HSE06 predicts that Cl on Se's site in free-standing monolayer WSe2 (2H) under 2% biaxial tension (remark: depends on the cell's size; a lower bound, as the guest's own compounds aren't counted; not checked against measurements) has a formation energy when neutral (W-rich, with Cl from Cl2 gas) of 0.51 eV and a formation energy when neutral (Se-rich, with Cl from Cl2 gas) of 1.46 eV.
r²SCAN+rVV10 predicts that Sn_B in free-standing monolayer h-BN (remark: depends on the cell's size; not checked against measurements) has a formation energy when neutral (from α-Sn and α-B) of 5.91 eV.